First-principles data

formula, symmetry, case, theory, result
orthorhombic ordered In0.5Al0.5BP2, Amm2, -, DFT-PBEsol, longest B–X distance (X = first-shell neighbor) 2.083 Å
monoclinic AlBP2, Pm, +0.5% uniaxial strain along [001], DFT-PBE, longest B–X distance (X = first-shell neighbor) 2.214 Å; mean transverse strain ε_trans -0.092 %
orthorhombic Cr3AlB4, Pmmm, +1.5% uniaxial strain along [010], DFT-PBEsol, longest B–X distance (X = first-shell neighbor) 1.743 Å; mean transverse strain ε_trans -0.322 %
AlBN2, Cm, -0.8% biaxial strain in the (100) plane, DFT-PBEsol, longest B–X distance (X = first-shell neighbor) 1.500 Å; (100) out-of-plane strain 0.683 %